* an N dangling bond (backed by two Si and one Ga) with added H near the interface of Si3N4 on the polar faces of GaN, 1.4 Å into the amorphous Si3N4 from interface 1, the Ga face, (0001), of GaN against Si3N4: r²SCAN (remark: one site in one model; a lower structure may be missing; not checked against measurements) binding energy (positive if bound) relative to interstitial H 1.8 Å into the amorphous Si3N4 (Fermi level at the VBM of GaN) -0.17 eV, binding energy (positive if bound) relative to interstitial H 1.8 Å into the amorphous Si3N4 (Fermi level at mid-gap of GaN) -0.17 eV, binding energy (positive if bound) relative to interstitial H 1.8 Å into the amorphous Si3N4 (Fermi level at the CBM of GaN) -0.17 eV